CsMgI3 (P63/mmc): theory against experiment

Band gap. Calculations give 3.20 eV with GGA-PBE, 4.75 eV with B3LYP, 3.03 eV with GGA-PBEsol, 3.05 eV with vdW-DF-cx, 3.72 eV with r2SCAN meta-GGA, 3.00 eV with vdW-DF3-opt1, 4.05 eV with HSE06 hybrid DFT, 5.40 eV with GW (G₀W₀@r²SCAN), 3.70 eV with rSCAN, 5.14 eV with DD-RSH-CAM with spin-orbit coupling, 3.59 eV with sX-LDA, 3.76 eV with r²SCAN+D4, 3.15 eV with optB88-vdW and 3.01 eV with DFT-LDA. In the lab it is 4.8 eV (CsNiCl3 type, approximate value).